{"compound": "Ge2 Si2 Ta1 Ti1", "space_group": "C2/m, #12", "method": "PBEsol", "density of states N(E) averaged over approximately E_F ± 0.2 eV [states/eV per atom]": 0.483, "isotropic shear modulus μ (Hill approximation) [GPa]": 106.0, "Hill-averaged Young's modulus [GPa]": 258.1, "orientationally averaged unscreened plasma frequency [eV]": 5.108, "ρ × λ (directional average) [10⁻¹⁶ Ω m²]": 11.50, "Poisson's ratio (Voigt–Reuss–Hill average)": 0.217}